| crystal | space group | system | method | result |
|---|---|---|---|---|
| RhCu5 | - | (010) film, about 7 Å thick, with Ag for the outermost Cu | DFT (r2SCAN) | work function φ 4.49 eV |
| CaPtAl3 | Fmm2 | - | DFT (r2SCAN) | bulk modulus B 86 GPa |
| RuPt₂CuAl₈ | P422 | neutral Vac_Pt defect (next to 8 Al and 2 Cu), 24-atom cell, chemical potentials of the pure elements | DFT (r2SCAN) | ΔEf 2.74 eV |
| Ni2Zn2Ge | P-3m1 | (10-10) surface, 10.2 Å film | PBEsol+DMFT | long-time d-shell moment in the paramagnet (maximum over sites) 0.042 μ_B; max. d-shell μ_inst 0.931 μ_B; effective mass enhancement 1.179 |
| MoSi7C8 | I-4m2 | Ge substituting for Si (site 1 of 2), 1 in 14 | r2SCAN+D3(BJ)-ATM | density of states within about 0.4 eV of the Fermi energy 0.071 states/eV per atom; spin polarization near the Fermi level 49.37 %; cell spin magnetic moment 3.954 μ_B; highest spin moment of any atom 1.092 μ_B |
| CaScCuSe3 | P21/m | (010) surface, 7.7 Å film | HISS | theoretical min. direct gap 2.817 eV |
| Mg₂Zn₃SSe₄ | Imm2 | - | DFT (PBEsol) | E_form -0.91 eV atom⁻¹ |
| Ca₂Pd₄InSb₃ | P4̄m2 | neutral Ca_Pd defect (site 2 of 3), 30 atoms/cell | DFT (r2SCAN) | average displacement of first-nearest-neighbor atoms away from the defect site 0.241 Å; largest displacement magnitude among host-lattice atoms 0.243 Å |